Computed values

Calculations on a missing arsenic atom near the interface of Al0.25Ga0.75As coherently grown on GaAs(001) (6.4 Å deep in GaAs, measured from interface 1, 4-fold coordinated by Ga) with HSE06 (remark: one site in one model; this method missed its lab check) yield an isotropic Ga-69 hyperfine coupling of the atom with the most spin (charge state 0) of 1803.9 MHz. With HSE06, we obtain for an N vacancy with added 2 H near the interface of pseudomorphic Al0.25Ga0.75N on GaN(0001) (1.6 Å into the GaN from interface 1, the Ga face, (0001), of GaN against Al0.25Ga0.75N) (remark: one site in one model; this method missed its lab check) an isotropic Ga-69 hyperfine coupling of the atom with the most spin (charge state 0) of 1064.2 MHz. With HSE06, we obtain for a missing arsenic atom near the interface of In0.5Ga0.5P coherently grown on GaAs(001) (2.1 Å deep in GaAs, measured from interface 1, 4-fold coordinated by Ga) (remark: one site in one model; this method missed its lab check) an isotropic Ga-69 hyperfine coupling of the atom with the most spin (charge state 0) of 2123.3 MHz. Calculations on an N vacancy near the interface of Al2SiO5 on GaN(0001) (4.1 Å into the GaN from interface 1, the Ga face, (0001), of GaN against Al2SiO5, at a site bonded to 4 Ga) with HSE06 (remark: one site in one model; this method missed its lab check) yield an isotropic Ga-69 hyperfine coupling of the atom with the most spin (charge state +2) of 117.6 MHz. Calculations on Ga on As's site near the interface of Al2O3 on In0.5Ga0.5As(110) (9.1 Å into the In0.5Ga0.5As from interface 2, the lower (110) face of In0.5Ga0.5As against Al2O3, at a site bonded to 2 Ga + 2 In) with HSE06 (remark: one site in one model; this method missed its lab check) yield an isotropic Ga-69 hyperfine coupling of the atom with the most spin (charge state +1) of -64.0 MHz. With HSE06, we obtain for an O vacancy with added F near the interface of SiO2 on the polar faces of GaN (1.4 Å into the amorphous SiO2 from interface 2, the N face, (000-1), of GaN against SiO2) (remark: one site in one model; this method missed its lab check) an isotropic Ga-69 hyperfine coupling of the atom with the most spin (charge state 0) of 6456.3 MHz. Calculations on substitutional Ga on the As site near the interface of In0.5Ga0.5As grown pseudomorphically on InP(001) (3.8 Å deep in In0.5Ga0.5As from interface 1, site coordinated by 2 Ga and 2 In) with HSE06 (remark: one site in one model; this method missed its lab check) yield an isotropic Ga-69 hyperfine coupling of the atom with the most spin (charge state +1) of -58.6 MHz.